Computed values

We ran r²SCAN on Hf2Os3Al2 in I4/mmm and found that its magnetization M is 0.0 Bohr magnetons per atom. When Mn4Ir5Au3Al2 in P4mm is calculated with r²SCAN, the magnetization M is 0.0 Bohr magnetons per atom. When RbNaAgSbSe4 in #82 is calculated with r²SCAN+rVV10, the magnetization M is 0.0 Bohr magnetons per atom. We ran r²SCAN+rVV10 on LiBi3O3SIF in #11 and found that its magnetization M is 0.0 Bohr magnetons per atom. We ran r²SCAN on Sc2Nb2AlC2Cl in #187 and found that its magnetization M is 0.0 Bohr magnetons per atom. We ran GGA-PBEsol on Ti5B6 in #65 and found that its magnetization M is 0.0 Bohr magnetons per atom. We ran r²SCAN on SrSc2O4 in Pnma and found that its magnetization M is 0.0 Bohr magnetons per atom. We ran r²SCAN+U+rVV10 on CuGeO3 in #11 and found that its magnetization M is 0.0 Bohr magnetons per atom. When KBiO2 in #15 is calculated with r²SCAN, the magnetization M is 0.0 Bohr magnetons per atom. We ran r²SCAN on tetragonal Cr2B and found that its magnetization M is 0.0 Bohr magnetons per atom. We ran rev-vdW-DF2 on chalcostibite CuSbS2 and found that its magnetization M is 0.0 Bohr magnetons per atom. When FeSc4V3O16 in P-4m2 is calculated with r²SCAN+U, the magnetization M is 0.0 Bohr magnetons per atom. We ran r²SCAN on Ba12Zr9W2O36 in #65 and found that its magnetization M is 0.0 Bohr magnetons per atom. We ran HSEsol on Ca6N2Te3 in #167 and found that its magnetization M is 0.0 Bohr magnetons per atom. When Sc2MnCo3 in R-3m is calculated with r²SCAN, the magnetization M is 1.1 Bohr magnetons per atom. When Ga6SnO10F2 in #8 is calculated with rev-vdW-DF2, the magnetization M is 0.0 Bohr magnetons per atom. When WSeS in #6 is calculated with vdW-DF3-opt2, the magnetization M is 0.0 Bohr magnetons per atom. We ran r²SCAN+rVV10 on 2H-WS2 in #194 and found that its magnetization M is 0.0 Bohr magnetons per atom. When CsRbAgTeBr in #36 is calculated with r²SCAN+rVV10, the magnetization M is 0.0 Bohr magnetons per atom. When Na3Fe2Co10As36 in #147 is calculated with r²SCAN, the magnetization M is 0.0 Bohr magnetons per atom. When anatase (TiO2) is calculated with r²SCAN+rVV10, the magnetization M is 0.0 Bohr magnetons per atom. When TiNi3Al2 in #164 is calculated with r²SCAN, the magnetization M is 0.0 Bohr magnetons per atom. When V3Ni10Al in C2/m is calculated with r²SCAN, the magnetization M is 0.0 Bohr magnetons per atom. When ZnCl2 in #137 is calculated with r²SCAN, the magnetization M is 0.0 Bohr magnetons per atom. We ran r²SCAN on SrGa12O19 in #186 and found that its magnetization M is 0.0 Bohr magnetons per atom. We ran r²SCAN on Mg2HgCdS4 in #121 and found that its magnetization M is 0.0 Bohr magnetons per atom. When CuGaCl4 in #112 is calculated with HSE06, the magnetization M is 0.0 Bohr magnetons per atom. We ran r²SCAN on ZnBeTe2 in #33 and found that its magnetization M is 0.0 Bohr magnetons per atom. We ran HSE06 on LiBaAl3N4 in #2 and found that its magnetization M is 0.0 Bohr magnetons per atom. When Zr5Ge4 in P1 is calculated with r²SCAN, the magnetization M is 0.0 Bohr magnetons per atom. When Ir in #223 is calculated with r²SCAN, the magnetization M is 0.0 Bohr magnetons per atom. We ran r²SCAN on Rh2ZnTe in #129 and found that its magnetization M is 0.0 Bohr magnetons per atom.